{"compound": "H in an interstitial position in amorphous In-Ga-Sn-Zn oxide (In:Ga:Sn:Zn = 2:1:1:2)", "system": "145-atom supercell, sample 1", "method": "HISS", "remark": "a learned potential made the glass; the activation energy is too high, to judge by measurements on In-Ga-Zn oxides", "long-range migration barrier from the deepest site (charge +1) [eV]": 1.63}
{"compound": "interstitial H in amorphous In-Sn-Zn oxide (In:Sn:Zn = 3:1:2)", "system": "145-atom sample no. 3", "method": "HISS", "remark": "a learned potential made the glass; the activation energy is too high, to judge by measurements on In-Ga-Zn oxides", "long-range migration barrier from the deepest site (charge +1) [eV]": 1.17}